tetragonal CuIn2PSe2 (100) surface (space group I-4m2, No. 119), terminated by CuIn2PSe2 over CuIn2PSe2, from the bulk band edges by r2SCAN+rVV10 → electron affinity 4.72 eV
YSc2In3Se6 (space group C2/m), (131) surface, ending in 2 Se over YSc2In3Se2, from the bulk band edges by r2SCAN+rVV10 → electron affinity 3.13 eV
tetragonal AgGaSiS4 (space group I-4, No. 82), Ga vacancy by r2SCAN with HSE06 band edges (remark: further charges may be stable) → transition level above valence band (-1/-2) 1.49 eV, transition level below conduction band (-1/-2) 2.07 eV, transition level above valence band (-2/-3) 2.08 eV, transition level below conduction band (-2/-3) 1.47 eV
tetragonal Ba2YCu3O6 (103) surface, terminated by O over O and O by r2SCAN → surface energy 0.93 J/m2
orthorhombic Ru2Ge3 (space group Pbcn, No. 60), neutral Ru vacancy, site 4c at 0 0.04 0.25, Ru-rich by r2SCAN → unrelaxed formation energy 2.97 eV, change of net moment 0.0 μB
tetragonal Ag2MgSiTe4 (space group I-42m, No. 121), Mg vacancy by r2SCAN+rVV10 with HSE06 band edges (remark: further charges may be stable) → transition level above valence band (0/-1) 0.10 eV, transition level below conduction band (0/-1) 1.32 eV, transition level above valence band (-1/-2) 0.42 eV, transition level below conduction band (-1/-2) 1.00 eV
trigonal Li3HoSb2 (space group P-3m1, No. 164), Te substitutional on Sb, in the growth that favours it most by r2SCAN with HSE06 band edges → formation energy with Fermi level in mid gap 0.26 eV
Ti2FeSi2 (space group C2/m), (20-1) surface, ending in Ti over Si, Ti and Si by r2SCAN → outer atoms move out from slab middle (Ti) -0.13 Å
rhombohedral AlGeS (space group R-3m, No. 166) by r2SCAN+rVV10 → layer thickness between outermost nuclei 7.70 Å, layer strain when freed -0.2 %, layer spacing in the crystal 10.88 Å, shortest contact between layers 3.86 Å
monoclinic Zr3O3N2 (space group Cm, No. 8), N self-interstitial by DD-RSH-CAM (remark: further charges may be stable) → transition level above valence band (-1/-3) 3.13 eV, transition level below conduction band (-1/-3) 1.46 eV
monoclinic LaY7O12 (space group C2/c, No. 15), Mg substitutional on La by r2SCAN with HSE06 band edges → unpaired electrons (charge +1) 0.00, unpaired electrons (charge 0) 1, unpaired electrons (charge -1) 0.00
tetragonal Mo5Si3 (101) surface (space group I4/mcm, No. 140), terminated by Mo over Si by r2SCAN → work function 4.43 eV